Relaxed structures from a DFT study of CH3F adsorbed on Al/Cu-terminated θ-CuAl2(101)

They can include metastable forms and reference structures, such as a clean host or a free molecule. Learned potentials proposed many of the starting structures, and made any amorphous part.

A slab (Al48CCu24FH3), relaxed in rev-vdW-DF2 with the first 30 atoms held:
77
Lattice="12.0884 0 0 -3.0221 11.6434 0 0 0 22.5" pbc="T T F"
Al 3.979 2.763 6
Al 10.023 2.763 6
Al 0.957 6.644 6
Al 7.001 6.644 6
Al -2.065 10.525 6
Al 3.979 10.525 6
Cu 0 1.254 6.348
Cu 6.044 1.254 6.348
Cu 3.022 5.135 6.348
Cu 9.066 5.135 6.348
Cu 0 9.016 6.348
Cu 6.044 9.016 6.348
Al 0.957 3.626 6.696
Al 7.001 3.626 6.696
Al 3.979 7.507 6.696
Al 10.023 7.507 6.696
Al 0.957 11.388 6.696
Al 7.001 11.388 6.696
Al 2.065 1.235 7.896
Al 8.11 1.235 7.896
Al -0.957 5.116 7.896
Al 5.088 5.116 7.896
Al 2.065 8.997 7.896
Al 8.11 8.997 7.896
Cu 3.022 3.607 8.244
Cu 9.066 3.607 8.244
Cu 0 7.488 8.244
Cu 6.044 7.488 8.244
Cu 3.022 11.369 8.244
Cu 9.066 11.369 8.244
Al 5.072 2.084 8.59
Al 11.118 2.084 8.591
Al 2.048 5.964 8.59
Al 8.095 5.966 8.591
Al -0.977 9.841 8.589
Al 5.072 9.846 8.593
Al 0.961 11.328 9.748
Al 0.969 3.566 9.759
Al 7.012 3.568 9.754
Al 3.989 7.446 9.752
Al 10.035 7.448 9.758
Al 7.013 11.328 9.759
Cu 3.009 2.042 10.144
Cu 9.058 2.042 10.145
Cu -0.012 5.923 10.147
Cu 6.033 5.925 10.148
Cu 3.01 9.811 10.156
Cu 9.056 9.806 10.151
Al 0.974 0.49 10.508
Al 7.017 0.495 10.506
Al 3.986 4.376 10.505
Al 10.035 4.374 10.507
Al 0.959 8.261 10.509
Al 7.013 8.255 10.507
Al 5.048 1.999 11.635
Al 11.094 1.994 11.649
Al 2.022 5.877 11.648
Al 8.071 5.877 11.648
Al -0.986 9.763 11.655
Al 5.05 9.756 11.653
Cu 3.057 0.427 12.035
Cu 9.091 0.428 12.035
Cu 0.026 4.304 12.034
Cu 6.064 4.309 12.033
Cu 3.038 8.185 12.02
Cu 9.094 8.19 12.035
Al 1.672 2.515 12.345
Al 7.726 2.537 12.328
Al -1.352 6.401 12.344
Al 4.685 6.404 12.34
Al 7.713 10.284 12.345
Al 1.697 10.311 12.35
F 2.956 10.93 14.538
H 4.877 0.963 14.936
H 6.658 1.083 15.226
C 5.767 0.449 15.323
H 5.618 0.125 16.36

A slab (Al48CCu24FH3), relaxed in rev-vdW-DF2 with the first 30 atoms held:
77
Lattice="12.0884 0 0 -3.0221 11.6434 0 0 0 22.5" pbc="T T F"
Al 3.979 2.763 6
Al 10.023 2.763 6
Al 0.957 6.644 6
Al 7.001 6.644 6
Al -2.065 10.525 6
Al 3.979 10.525 6
Cu 0 1.254 6.348
Cu 6.044 1.254 6.348
Cu 3.022 5.135 6.348
Cu 9.066 5.135 6.348
Cu 0 9.016 6.348
Cu 6.044 9.016 6.348
Al 0.957 3.626 6.696
Al 7.001 3.626 6.696
Al 3.979 7.507 6.696
Al 10.023 7.507 6.696
Al 0.957 11.388 6.696
Al 7.001 11.388 6.696
Al 2.065 1.235 7.896
Al 8.11 1.235 7.896
Al -0.957 5.116 7.896
Al 5.088 5.116 7.896
Al 2.065 8.997 7.896
Al 8.11 8.997 7.896
Cu 3.022 3.607 8.244
Cu 9.066 3.607 8.244
Cu 0 7.488 8.244
Cu 6.044 7.488 8.244
Cu 3.022 11.369 8.244
Cu 9.066 11.369 8.244
Al 5.072 2.083 8.591
Al 11.116 2.084 8.591
Al 2.049 5.965 8.589
Al 8.092 5.961 8.59
Al -0.972 9.846 8.593
Al 5.073 9.846 8.591
Al 0.966 3.567 9.758
Al 7.013 3.565 9.757
Al 3.991 7.447 9.756
Al 10.03 7.446 9.754
Al 0.969 11.328 9.759
Al 7.013 11.328 9.758
Cu 3.01 2.041 10.149
Cu 9.055 2.043 10.148
Cu 6.036 5.924 10.149
Cu 3.011 9.805 10.147
Cu 9.054 9.805 10.146
Cu -0.014 5.929 10.152
Al 0.966 0.493 10.508
Al 7.013 0.493 10.507
Al 4 4.367 10.503
Al 10.03 4.381 10.508
Al 0.965 8.261 10.507
Al 7.013 8.254 10.506
Al 11.091 2.002 11.648
Al 2.036 5.873 11.62
Al 5.048 9.758 11.649
Al 5.049 1.993 11.65
Al 8.079 5.877 11.655
Al -1.003 9.756 11.657
Cu 3.045 0.425 12.034
Cu 9.093 0.425 12.033
Cu 0.022 4.315 12.034
Cu 6.073 4.307 12.035
Cu 3.048 8.187 12.031
Cu 9.091 8.184 12.029
Al 1.665 2.524 12.34
Al 7.716 2.521 12.344
Al 4.693 6.402 12.34
Al 1.664 10.277 12.348
Al 7.712 10.278 12.344
Al -1.331 6.426 12.363
F -0.062 7.48 14.549
H 0.979 5.788 15.03
H 1.907 7.337 15.063
C 0.954 6.851 15.308
H 0.703 6.975 16.368

A slab (Al48CCu24FH3), relaxed in rev-vdW-DF2 with the first 30 atoms held:
77
Lattice="12.0884 0 0 -3.0221 11.6434 0 0 0 22.5" pbc="T T F"
Al 3.979 2.763 6
Al 10.023 2.763 6
Al 0.957 6.644 6
Al 7.001 6.644 6
Al -2.065 10.525 6
Al 3.979 10.525 6
Cu 0 1.254 6.348
Cu 6.044 1.254 6.348
Cu 3.022 5.135 6.348
Cu 9.066 5.135 6.348
Cu 0 9.016 6.348
Cu 6.044 9.016 6.348
Al 0.957 3.626 6.696
Al 7.001 3.626 6.696
Al 3.979 7.507 6.696
Al 10.023 7.507 6.696
Al 0.957 11.388 6.696
Al 7.001 11.388 6.696
Al 2.065 1.235 7.896
Al 8.11 1.235 7.896
Al -0.957 5.116 7.896
Al 5.088 5.116 7.896
Al 2.065 8.997 7.896
Al 8.11 8.997 7.896
Cu 3.022 3.607 8.244
Cu 9.066 3.607 8.244
Cu 0 7.488 8.244
Cu 6.044 7.488 8.244
Cu 3.022 11.369 8.244
Cu 9.066 11.369 8.244
Al 5.072 2.084 8.591
Al 11.116 2.083 8.591
Al 2.047 5.961 8.59
Al 8.094 5.965 8.589
Al -0.971 9.846 8.591
Al 5.072 9.846 8.593
Al 0.969 3.565 9.757
Al 7.01 3.567 9.757
Al 3.986 7.446 9.753
Al 10.035 7.448 9.756
Al 0.968 11.328 9.758
Al 7.013 11.328 9.759
Cu 3.011 2.043 10.148
Cu 9.054 2.041 10.149
Cu -0.009 5.924 10.149
Cu 3.01 9.805 10.146
Cu 9.055 9.805 10.147
Cu 6.03 5.929 10.152
Al 0.969 0.493 10.507
Al 7.009 0.493 10.508
Al 3.986 4.381 10.508
Al 10.045 4.367 10.503
Al 0.968 8.254 10.506
Al 7.009 8.261 10.506
Al 5.046 2.002 11.648
Al 8.081 5.873 11.619
Al -0.997 9.758 11.649
Al 11.093 1.993 11.651
Al 2.035 5.877 11.655
Al 5.041 9.756 11.657
Cu 3.049 0.425 12.033
Cu 9.089 0.424 12.034
Cu 0.029 4.307 12.035
Cu 6.066 4.315 12.033
Cu 3.046 8.184 12.029
Cu 9.092 8.187 12.031
Al 1.672 2.52 12.344
Al 7.709 2.524 12.34
Al -1.35 6.402 12.339
Al 1.668 10.278 12.344
Al 7.709 10.277 12.348
Al 4.713 6.427 12.363
F 5.965 7.458 14.539
H 7.008 5.768 15.022
H 7.937 7.317 15.044
C 6.985 6.832 15.296
H 6.738 6.961 16.357

A slab (Al48CCu24FH3), relaxed in rev-vdW-DF2 with the first 30 atoms held:
77
Lattice="12.0884 0 0 -3.0221 11.6434 0 0 0 22.5" pbc="T T F"
Al 3.979 2.763 6
Al 10.023 2.763 6
Al 0.957 6.644 6
Al 7.001 6.644 6
Al -2.065 10.525 6
Al 3.979 10.525 6
Cu 0 1.254 6.348
Cu 6.044 1.254 6.348
Cu 3.022 5.135 6.348
Cu 9.066 5.135 6.348
Cu 0 9.016 6.348
Cu 6.044 9.016 6.348
Al 0.957 3.626 6.696
Al 7.001 3.626 6.696
Al 3.979 7.507 6.696
Al 10.023 7.507 6.696
Al 0.957 11.388 6.696
Al 7.001 11.388 6.696
Al 2.065 1.235 7.896
Al 8.11 1.235 7.896
Al -0.957 5.116 7.896
Al 5.088 5.116 7.896
Al 2.065 8.997 7.896
Al 8.11 8.997 7.896
Cu 3.022 3.607 8.244
Cu 9.066 3.607 8.244
Cu 0 7.488 8.244
Cu 6.044 7.488 8.244
Cu 3.022 11.369 8.244
Cu 9.066 11.369 8.244
Al 5.072 2.083 8.591
Al 11.116 2.084 8.591
Al 2.049 5.965 8.589
Al 8.092 5.961 8.59
Al -0.972 9.846 8.593
Al 5.073 9.846 8.591
Al 0.966 3.566 9.757
Al 7.013 3.565 9.757
Al 3.991 7.447 9.756
Al 10.03 7.446 9.753
Al 0.969 11.328 9.76
Al 7.013 11.328 9.758
Cu 3.01 2.041 10.149
Cu 9.055 2.043 10.147
Cu 6.036 5.924 10.149
Cu 3.011 9.805 10.147
Cu 9.054 9.805 10.146
Cu -0.014 5.929 10.152
Al 0.966 0.492 10.508
Al 7.013 0.492 10.507
Al 4.001 4.366 10.503
Al 10.03 4.381 10.508
Al 0.965 8.261 10.506
Al 7.013 8.254 10.506
Al 11.091 2.002 11.648
Al 2.037 5.873 11.618
Al 5.048 9.758 11.649
Al 5.05 1.993 11.651
Al 8.08 5.877 11.655
Al -1.003 9.756 11.657
Cu 3.045 0.424 12.034
Cu 9.093 0.425 12.033
Cu 0.022 4.315 12.032
Cu 6.073 4.307 12.035
Cu 3.048 8.187 12.031
Cu 9.091 8.184 12.029
Al 1.665 2.524 12.339
Al 7.716 2.52 12.344
Al 4.694 6.402 12.339
Al 1.664 10.277 12.348
Al 7.713 10.278 12.344
Al -1.329 6.428 12.363
F -0.066 7.439 14.541
H 0.959 5.731 14.998
H 1.898 7.273 15.07
C 0.939 6.788 15.297
H 0.678 6.894 16.357

A slab (Al48CCu24FH3), relaxed in rev-vdW-DF2 with the first 30 atoms held:
77
Lattice="12.0884 0 0 -3.0221 11.6434 0 0 0 22.5" pbc="T T F"
Al 3.979 2.763 6
Al 10.023 2.763 6
Al 0.957 6.644 6
Al 7.001 6.644 6
Al -2.065 10.525 6
Al 3.979 10.525 6
Cu 0 1.254 6.348
Cu 6.044 1.254 6.348
Cu 3.022 5.135 6.348
Cu 9.066 5.135 6.348
Cu 0 9.016 6.348
Cu 6.044 9.016 6.348
Al 0.957 3.626 6.696
Al 7.001 3.626 6.696
Al 3.979 7.507 6.696
Al 10.023 7.507 6.696
Al 0.957 11.388 6.696
Al 7.001 11.388 6.696
Al 2.065 1.235 7.896
Al 8.11 1.235 7.896
Al -0.957 5.116 7.896
Al 5.088 5.116 7.896
Al 2.065 8.997 7.896
Al 8.11 8.997 7.896
Cu 3.022 3.607 8.244
Cu 9.066 3.607 8.244
Cu 0 7.488 8.244
Cu 6.044 7.488 8.244
Cu 3.022 11.369 8.244
Cu 9.066 11.369 8.244
Al 5.07 2.082 8.593
Al 11.116 2.084 8.591
Al 2.05 5.965 8.591
Al 8.094 5.965 8.589
Al -0.974 9.845 8.59
Al 5.071 9.845 8.591
Al 0.969 3.566 9.758
Al 7.011 3.567 9.751
Al 3.99 7.447 9.758
Al 10.033 7.447 9.756
Al 0.967 11.326 9.755
Al 7.01 11.328 9.757
Cu 9.051 2.042 10.145
Cu -0.012 5.924 10.148
Cu 6.032 5.924 10.145
Cu 3.01 9.805 10.147
Cu 9.052 9.803 10.148
Cu 3.013 2.042 10.153
Al 0.961 0.491 10.502
Al 7 0.498 10.516
Al 3.992 4.369 10.511
Al 10.031 4.375 10.504
Al 0.967 8.255 10.505
Al 7.008 8.256 10.506
Al 11.084 1.997 11.648
Al 2.026 5.875 11.648
Al 8.068 5.876 11.649
Al -1.001 9.751 11.65
Al 5.045 9.76 11.648
Al 5.044 1.991 11.681
Cu 3.033 0.415 12.024
Cu 9.088 0.426 12.032
Cu 0.02 4.308 12.033
Cu 6.07 4.309 12.027
Cu 3.045 8.187 12.033
Cu 9.086 8.186 12.032
Al 1.652 2.51 12.336
Al 7.72 2.531 12.341
Al -1.356 6.403 12.344
Al 4.691 6.401 12.341
Al 1.663 10.279 12.347
Al 7.708 10.281 12.344
F 5.061 1.742 14.672
H 4.941 3.765 14.91
H 3.494 2.811 15.42
C 4.592 2.848 15.407
H 4.997 2.777 16.424
